Calculated properties

At the r²SCAN+rVV10 level, MgTe (magnesium telluride) (R3̄m, #166) (T = 600 K) shows a lattice thermal conductivity κL of an individual 100 nm crystallite along the a axis of 2.8 W/m·K, a lattice thermal conductivity along the b axis within a single 100 nm grain of 2.8 W/m·K and a single-grain lattice thermal conductivity κl (c axis, 100 nm grain) of 0.48 W/m·K.

According to r2SCAN meta-GGA, Ni₂GaSe₂S (Cc, #9) (T = 300 K) has a lattice thermal conductivity κL of an individual 100 nm crystallite along the a axis of 3.4 W/m·K, a lattice thermal conductivity along the b axis within a single 100 nm grain of 2.7 W/m·K and a single-grain lattice thermal conductivity κl (c axis, 100 nm grain) of 3.1 W/m·K.

At the r²SCAN+rVV10 level, RbLaSeS (R3m, #160) (T = 300 K) shows a lattice thermal conductivity κL of an individual 100 nm crystallite along the a axis of 2.8 W/m·K, a lattice thermal conductivity along the b axis within a single 100 nm grain of 2.8 W/m·K and a single-grain lattice thermal conductivity κl (c axis, 100 nm grain) of 1.3 W/m·K.

At the r2SCAN meta-GGA level, SrB₂C₂ (I4/mcm, #140) (T = 300 K) shows a lattice thermal conductivity κL of an individual 100 nm crystallite along the a axis of 28 W/m·K, a lattice thermal conductivity along the b axis within a single 100 nm grain of 28 W/m·K and a single-grain lattice thermal conductivity κl (c axis, 100 nm grain) of 6.3 W/m·K.

According to r²SCAN+U, ErCrTeO₆ (P3̄1c, #163) (T = 300 K) has a lattice thermal conductivity κL of an individual 100 nm crystallite along the a axis of 7.9 W/m·K, a lattice thermal conductivity along the b axis within a single 100 nm grain of 7.9 W/m·K and a single-grain lattice thermal conductivity κl (c axis, 100 nm grain) of 6.5 W/m·K.

At the r²SCAN+U level, NiSbAsO₆ (P3̄1c, #163) (T = 600 K) shows a lattice thermal conductivity κL of an individual 100 nm crystallite along the a axis of 5.1 W/m·K, a lattice thermal conductivity along the b axis within a single 100 nm grain of 5.1 W/m·K and a single-grain lattice thermal conductivity κl (c axis, 100 nm grain) of 3.2 W/m·K.

At the r2SCAN meta-GGA level, InHf₂(PO₄)₃ (R3̄c, #167) (T = 300 K) shows a lattice thermal conductivity κL of an individual 100 nm crystallite along the a axis of 0.92 W/m·K, a lattice thermal conductivity along the b axis within a single 100 nm grain of 0.92 W/m·K and a single-grain lattice thermal conductivity κl (c axis, 100 nm grain) of 1.0 W/m·K.

According to r2SCAN meta-GGA, Ge2ON2 (Imm2) (at 600 K) has a lattice thermal conductivity κL of an individual 100 nm crystallite along the a axis of 23 W/m·K, a lattice thermal conductivity along the b axis within a single 100 nm grain of 13 W/m·K and a single-grain lattice thermal conductivity κl (c axis, 100 nm grain) of 12 W/m·K.

At the r²SCAN+U level, CaMnO3 (Pnma) (at 300 K) shows a lattice thermal conductivity κL of an individual 100 nm crystallite along the a axis of 6.3 W/m·K, a lattice thermal conductivity along the b axis within a single 100 nm grain of 6.3 W/m·K and a single-grain lattice thermal conductivity κl (c axis, 100 nm grain) of 5.9 W/m·K.

At the r2SCAN meta-GGA level, Cu₂O₃ (copper oxide) (R3̄c, #167) (T = 600 K) shows a lattice thermal conductivity κL of an individual 100 nm crystallite along the a axis of 8.0 W/m·K, a lattice thermal conductivity along the b axis within a single 100 nm grain of 8.0 W/m·K and a single-grain lattice thermal conductivity κl (c axis, 100 nm grain) of 8.7 W/m·K.

At the r²SCAN+rVV10 level, CuSbAs2 (I-42d) (at 300 K) shows a lattice thermal conductivity κL of an individual 100 nm crystallite along the a axis of 5.4 W/m·K, a lattice thermal conductivity along the b axis within a single 100 nm grain of 5.4 W/m·K and a single-grain lattice thermal conductivity κl (c axis, 100 nm grain) of 4.8 W/m·K.

At the r²SCAN+U level, FeTi2O5 (Cmcm) (at 600 K) shows a lattice thermal conductivity κL of an individual 100 nm crystallite along the a axis of 3.6 W/m·K, a lattice thermal conductivity along the b axis within a single 100 nm grain of 3.0 W/m·K and a single-grain lattice thermal conductivity κl (c axis, 100 nm grain) of 3.0 W/m·K.